Simulation summary

Task: estimate the RPBE on rescaled r²SCAN geometries result for a free-standing 1.24 nm thick (111) film of Cu (Fm-3m) (6 atomic layers, with 9 H atoms/nm² adsorbed in an ordered layer on the top face) (remark: this method missed its lab check on elements' work functions).
Answer: electron work function W, mean of the top and bottom sides 4.62 eV

Q: What does RPBE//r²SCAN+rVV10 give for initially bare W(110), after adsorbing 7.1 O per nm² (0.85 nm² cell) (remark: r2SCAN+rVV10 missed its lab check on level shifts)?
A: The WF is 4.85 eV and the change in surface work function compared with the surface before modification is 0.21 eV.

Task: estimate the r²SCAN+rVV10 result for a pseudomorphic Ni overlayer on Cu(111) (θ = 3 ML).
Answer: electron work function 4.82 eV, d_min(first layer–Cu_sub) 2.50 angstrom, net atomic charge from Bader analysis, per first-layer atom -0.03 e, layer-resolved Hirshfeld spin moment per atom of the top layer, absolute value 0.83 μ_B and d-band center (εd) of the topmost layer relative to EF -1.80 eV

Q: What does RPBE//r²SCAN+rVV10 give for initially bare CoSi2(111), ending in a Si-Co-Si trilayer, after adsorbing 0.9 H per nm² (A = 1.10 nm² per surface cell)?
A: The WF is 4.99 eV and the change in surface work function compared with the surface before modification is -0.06 eV.

Task: estimate the rev-vdW-DF2 result for an adlayer of SiH on Co/Si-terminated CoSi(100) (1.17 nm² cell) (remark: a forced packing, past saturation).
Answer: work function for an areal density of 15.4 adsorbates per nm² 4.34 eV and Δq_Bader per adsorbate (mean, negative for electron gain) at 15.4 nm⁻² 0.08 e

Q: What does r²SCAN+rVV10 give for the clean Ni(110) surface after uptake of 1.5 H atoms/nm² (A = 0.68 nm² per surface cell) (remark: its electronic state is in doubt; this method missed its lab check on level shifts)?
A: The WF is 4.32 eV and the change in surface work function compared with the surface before modification is 0.01 eV.

Q: What does rev-vdW-DF2 give for CoAl(110) slab with Al/Co termination and a CH3C adsorbate layer (lateral cell area: 0.91 nm²) (remark: the program warned about an electronic state)?
A: The work function for an areal density of 5.5 adsorbates per nm² is 3.53 eV, the Δq_Bader per adsorbate (mean, negative for electron gain) at 5.5 nm⁻² is -0.82 e, the work function for an areal density of 6.6 adsorbates per nm² is 3.48 eV, the Δq_Bader per adsorbate (mean, negative for electron gain) at 6.6 nm⁻² is -0.88 e, the work function for an areal density of 7.7 adsorbates per nm² is 3.37 eV and the Δq_Bader per adsorbate (mean, negative for electron gain) at 7.7 nm⁻² is -0.88 e.

Q: What does rev-vdW-DF2 give for I adlayer on the mixed Si/Ti-terminated Ti5Si3(0001) surface (lateral cell area: 1.44 nm²)?
A: The work function for an areal density of 7.6 adsorbates per nm² is 4.71 eV, the Δq_Bader per adsorbate (mean, negative for electron gain) at 7.6 nm⁻² is -0.43 e, the work function for an areal density of 9.0 adsorbates per nm² is 4.90 eV and the Δq_Bader per adsorbate (mean, negative for electron gain) at 9.0 nm⁻² is -0.39 e.

Q: What does r²SCAN+rVV10 give for a pseudomorphic Ir overlayer on Pt(100) (θ = 2 ML)?
A: The electron work function is 5.80 eV, the d_min(first layer–Pt_sub) is 2.76 angstrom, the net atomic charge from Bader analysis, per first-layer atom is 0.15 e, the layer-resolved Hirshfeld spin moment per atom of the top layer, absolute value is 0.06 μ_B and the d-band center (εd) of the topmost layer relative to EF is -2.17 eV.

Q: What does rev-vdW-DF2 give for the CH3O/NiSi(010) adlayer (Ni/Si-terminated substrate, axes b < a < c) (lateral cell area: 1.16 nm²) (remark: the surface itself rearranges; at best metastable in rev-vdW-DF2; may be far too high, as forms that rebuild the surface were set aside)?
A: The work function for an areal density of 11.3 adsorbates per nm² is 2.84 eV, the Δq_Bader per adsorbate (mean, negative for electron gain) at 11.3 nm⁻² is -0.80 e, the work function for an areal density of 12.1 adsorbates per nm² is 2.73 eV and the Δq_Bader per adsorbate (mean, negative for electron gain) at 12.1 nm⁻² is -0.82 e.

Task: estimate the rev-vdW-DF2 result for an ethylcyclopentadienyl (EtCp) adlayer on Ir(111) (lateral cell area: 1.03 nm²).
Answer: work function for an areal density of 1.0 adsorbates per nm² 4.46 eV, Δq_Bader per adsorbate (mean, negative for electron gain) at 1.0 nm⁻² -0.08 e, work function for an areal density of 1.9 adsorbates per nm² 3.95 eV, Δq_Bader per adsorbate (mean, negative for electron gain) at 1.9 nm⁻² -0.19 e, work function for an areal density of 2.9 adsorbates per nm² 3.53 eV and Δq_Bader per adsorbate (mean, negative for electron gain) at 2.9 nm⁻² -0.27 e

Task: estimate the r²SCAN result for a free-standing 0.44 nm diameter [100] nanowire of Mo (Im-3m) (3 atoms per repeat) (remark: this method missed its lab check on elements' work functions; partly reconstructed from the ideal cut; magnetic here, unlike the bulk, perhaps spuriously).
Answer: Φ 3.70 eV

Task: estimate the r²SCAN+rVV10 result for a pseudomorphic Rh overlayer on Au(110) (1 ML thick).
Answer: electron work function 4.52 eV, d_min(first layer–Au_sub) 2.67 angstrom, net atomic charge from Bader analysis, per first-layer atom 0.14 e, layer-resolved Hirshfeld spin moment per atom of the top layer, absolute value 1.14 μ_B and d-band center (εd) of the topmost layer relative to EF -1.44 eV

Q: What does r²SCAN+rVV10 give for one Pd adatom on freestanding intact graphene with the in-plane lattice expanded by 6% biaxially (as adsorbed, periodic sheet model with 72 atoms)?
A: The work function of the atom-bearing side is 4.38 eV.

Task: estimate the r²SCAN+rVV10 result for pseudomorphic Fe on monolayer h-BN (2 monolayers).
Answer: electron work function 5.20 eV, d_min(first layer–N_sub) 2.17 angstrom, net atomic charge from Bader analysis, per first-layer atom 0.15 e, layer-resolved Hirshfeld spin moment per atom of the top layer, absolute value 2.85 μ_B and d-band center (εd) of the topmost layer relative to EF -1.11 eV

Q: What does r²SCAN+rVV10 give for a pseudomorphic Au overlayer on Ir(110) (1 ML thick)?
A: The electron work function is 5.26 eV, the d_min(first layer–Ir_sub) is 2.81 angstrom, the net atomic charge from Bader analysis, per first-layer atom is -0.10 e, the layer-resolved Hirshfeld spin moment per atom of the top layer, absolute value is 0.00 μ_B and the d-band center (εd) of the topmost layer relative to EF is -3.65 eV.

Task: estimate the rev-vdW-DF2 result for OH adlayer/C49-TiSi2(021) (Si-terminated, a < c < b) (lateral cell area: 1.36 nm²).
Answer: work function for an areal density of 0.7 adsorbates per nm² 4.74 eV, Δq_Bader per adsorbate (mean, negative for electron gain) at 0.7 nm⁻² -0.80 e, work function for an areal density of 2.2 adsorbates per nm² 4.33 eV, Δq_Bader per adsorbate (mean, negative for electron gain) at 2.2 nm⁻² -0.80 e, work function for an areal density of 3.7 adsorbates per nm² 3.83 eV and Δq_Bader per adsorbate (mean, negative for electron gain) at 3.7 nm⁻² -0.80 e

Task: estimate the r²SCAN+rVV10 result for an inhibitor layer of CF3COOH (bound by CF3COOH → C2O2F3* + ½ H2) on bare (100) face of TiN (1.78 nm² slab cell, inhibitor loading 0.6 molecules/nm²).
Answer: electron work function 3.44 eV

Q: What does PBEsol on rescaled r²SCAN geometries give for an unsupported nanowire of diameter 0.57 nm with its axis along [100], made of Ag (Fm-3m) (6 atoms per period) (remark: this method missed its lab check on elements' work functions; may not be converged in k-points)?
A: The Φ is 4.14 eV.

Task: estimate the rev-vdW-DF2 result for an adlayer of C2H5 on Co(0001) (0.85 nm² cell) (remark: a forced packing, past saturation).
Answer: work function for an areal density of 10.6 adsorbates per nm² 3.61 eV and Δq_Bader per adsorbate (mean, negative for electron gain) at 10.6 nm⁻² -0.32 e

Q: What does rev-vdW-DF2 give for I overlayer of adatoms on Si-terminated TaSi2(10-12) (lateral cell area: 1.53 nm²)?
A: The work function for an areal density of 5.2 adsorbates per nm² is 4.65 eV, the Δq_Bader per adsorbate (mean, negative for electron gain) at 5.2 nm⁻² is -0.39 e, the work function for an areal density of 6.5 adsorbates per nm² is 4.92 eV and the Δq_Bader per adsorbate (mean, negative for electron gain) at 6.5 nm⁻² is -0.38 e.

Q: What does r²SCAN+rVV10 give for one Ga atom on free-standing graphene with a trivacancy (where it lands, in a periodic sheet of 69 atoms)?
A: The work function of the atom-bearing side is 4.95 eV.

Task: estimate the rev-vdW-DF2 result for an adsorbed Cp layer on the Si-terminated NbSi2(10-12) surface (lateral cell area: 2.05 nm²).
Answer: work function for an areal density of 2.0 adsorbates per nm² 4.17 eV, Δq_Bader per adsorbate (mean, negative for electron gain) at 2.0 nm⁻² -0.64 e, work function for an areal density of 2.4 adsorbates per nm² 4.12 eV, Δq_Bader per adsorbate (mean, negative for electron gain) at 2.4 nm⁻² -0.64 e, work function for an areal density of 3.4 adsorbates per nm² 4.00 eV and Δq_Bader per adsorbate (mean, negative for electron gain) at 3.4 nm⁻² -0.64 e

Task: estimate the rev-vdW-DF2 result for Si adatom layer on the (10-11) face of ruthenium (lateral cell area: 0.93 nm²).
Answer: work function for an areal density of 17.3 adsorbates per nm² 4.85 eV, Δq_Bader per adsorbate (mean, negative for electron gain) at 17.3 nm⁻² 0.24 e, work function for an areal density of 19.4 adsorbates per nm² 4.61 eV and Δq_Bader per adsorbate (mean, negative for electron gain) at 19.4 nm⁻² 0.23 e

Task: estimate the rev-vdW-DF2 result for a layer of adsorbed SiH on Si-terminated TiSi(210) (lattice parameters b < c < a) (lateral cell area: 0.97 nm²).
Answer: work function for an areal density of 1.0 adsorbates per nm² 4.68 eV, Δq_Bader per adsorbate (mean, negative for electron gain) at 1.0 nm⁻² -0.37 e, work function for an areal density of 4.1 adsorbates per nm² 4.44 eV, Δq_Bader per adsorbate (mean, negative for electron gain) at 4.1 nm⁻² -0.20 e, work function for an areal density of 6.2 adsorbates per nm² 4.71 eV and Δq_Bader per adsorbate (mean, negative for electron gain) at 6.2 nm⁻² -0.22 e

Q: What does r²SCAN+rVV10 give for a pseudomorphic Zn overlayer on Zr(0001) (1 ML thick) (remark: the slab's magnetism may be an artefact)?
A: The electron work function is 3.76 eV, the d_min(first layer–Zr_sub) is 2.86 angstrom and the layer-resolved Hirshfeld spin moment per atom of the top layer, absolute value is 0.16 μ_B.

Q: What does r²SCAN+rVV10 give for the clean Al(100) surface after uptake of 0.8 Cl atoms/nm² (A = 1.27 nm² per surface cell) (remark: this method missed its lab check on level shifts)?
A: The WF is 4.46 eV and the change in surface work function compared with the surface before modification is 0.04 eV.

Task: estimate the rev-vdW-DF2 result for CH3C/NiSi2(111) adlayer system with Si termination (lateral cell area: 1.15 nm²) (remark: the surface itself rearranges).
Answer: work function for an areal density of 6.9 adsorbates per nm² 3.95 eV, Δq_Bader per adsorbate (mean, negative for electron gain) at 6.9 nm⁻² -1.53 e, work function for an areal density of 7.8 adsorbates per nm² 3.86 eV, Δq_Bader per adsorbate (mean, negative for electron gain) at 7.8 nm⁻² -1.54 e, work function for an areal density of 8.7 adsorbates per nm² 3.72 eV and Δq_Bader per adsorbate (mean, negative for electron gain) at 8.7 nm⁻² -1.53 e

Task: estimate the r²SCAN+rVV10 result for a pseudomorphic Re overlayer on Ir(110) (θ = 3 ML).
Answer: electron work function 4.61 eV, d_min(first layer–Ir_sub) 2.72 angstrom, net atomic charge from Bader analysis, per first-layer atom 0.42 e, layer-resolved Hirshfeld spin moment per atom of the top layer, absolute value 0.00 μ_B and d-band center (εd) of the topmost layer relative to EF -0.77 eV

Q: What does r²SCAN+rVV10 give for a pseudomorphic V overlayer on Pd(111) (θ = 2 ML) (remark: the slab's magnetism may be an artefact)?
A: The electron work function is 3.98 eV, the d_min(first layer–Pd_sub) is 2.61 angstrom, the net atomic charge from Bader analysis, per first-layer atom is 0.48 e, the layer-resolved Hirshfeld spin moment per atom of the top layer, absolute value is 1.60 μ_B and the d-band center (εd) of the topmost layer relative to EF is 0.67 eV.

Task: estimate the RPBE//r²SCAN+rVV10 result for initially bare Pt(111), after adsorbing 7.5 Cl per nm² (0.80 nm² cell) (remark: r2SCAN+rVV10 missed its lab check on level shifts; r2SCAN+rVV10's magnetism here may be an artefact).
Answer: WF 5.65 eV and change in surface work function compared with the surface before modification 0.15 eV

Q: What does rev-vdW-DF2 give for an adlayer of TaCp on N-terminated ε-TaN(10-11) (lateral cell area: 1.12 nm²)?
A: The work function for an areal density of 0.9 adsorbates per nm² is 3.78 eV, the Δq_Bader per adsorbate (mean, negative for electron gain) at 0.9 nm⁻² is 0.73 e, the work function for an areal density of 1.8 adsorbates per nm² is 3.58 eV, the Δq_Bader per adsorbate (mean, negative for electron gain) at 1.8 nm⁻² is 0.67 e, the work function for an areal density of 2.7 adsorbates per nm² is 3.64 eV and the Δq_Bader per adsorbate (mean, negative for electron gain) at 2.7 nm⁻² is 0.66 e.